Simulation summary

Si2H6 adsorbed on Si-terminated tetragonal MoSi2(112) precovered with 16.9 Si per nm², 1.24 nm² cell / RPBE//rev-vdW-DF2 (remark: the same calculation in rev-vdW-DF2 missed its lab check on clean surfaces; the surface itself rearranges; the layer rearranges into a lower form than its reference; the layer has a lower arrangement that the search missed) / binding energy to the surface (negative if bound) 0.27 eV / adsorption energy difference from the bare surface (positive if weaker) 0.07 eV
O3 on α-cristobalite SiO2(101) with 4.9 single silanols per nm², coverage 0.61 per nm², intact / RPBE-D3//r2SCAN+rVV10 (remark: the same calculation in r2SCAN+rVV10 missed its lab check) / ΔE_ads (negative means binding) -0.19 eV
O3 adsorption on Si0.5Ge0.5(100), each dimer OH-terminated at Si and H-terminated at Ge, in an alternating (zigzag) arrangement along the row, coverage 0.82 per nm², intact / RPBE-D3//r2SCAN+rVV10 (remark: not checked against measurements; the gap nearly closes, so it's sensitive to the cell and method; one random arrangement of the alloy; at best metastable, as a reacted form is lower in r2SCAN+rVV10; a bond of the surface opens) / ΔE_ads (negative means binding) -0.67 eV
BF3-adsorbed hydroxylated m-ZrO2 (-111) surface, 4.5 bridging OH groups/nm², coverage 0.75 per nm², intact / ωB97M-V//r2SCAN+rVV10 (remark: not checked against measurements; a bond of the surface opens) / ΔE_ads (negative means binding) -2.32 eV
SF4 on a Si(100)-(2×1) slab whose dimers each hold one OH and one H, with all OH on the same side of the row, coverage 0.85 per nm², intact / RPBE-D3//r2SCAN+rVV10 (remark: not checked against measurements; at best metastable, as a reacted form is lower in r2SCAN+rVV10) / ΔE_ads (negative means binding) -0.37 eV
aniline adsorbed on fluorinated bixbyite In2O3(111), with 3.4 bridging F per nm², coverage 0.56 per nm², intact / ωB97M-V//r2SCAN+rVV10 (remark: not checked against measurements) / ΔE_ads (negative means binding) -2.10 eV
atomic I adsorbed on Si-terminated C54-TiSi2(111) precovered with 8.8 Br per nm², 1.36 nm² cell / optB88-vdW//rev-vdW-DF2 (remark: the same calculation in rev-vdW-DF2 missed its lab check on clean surfaces; the surface itself rearranges; the layer has a lower arrangement that the search missed; the search may have missed a lower arrangement of the layer; may include a further rebuilding of the surface; the layer is metastable) / binding energy to the surface (negative if bound) -1.81 eV / adsorption energy difference from the bare surface (positive if weaker) 0.63 eV
EtSH adsorbed on fluorinated monoclinic HfO2(-111), with 18.3 F per nm², coverage 0.76 per nm², intact / HSE06-D3//r2SCAN+rVV10 (remark: not checked against measurements; the surface is metastable, as it has a lower form; a bond of the surface opens) / ΔE_ads (negative means binding) -1.03 eV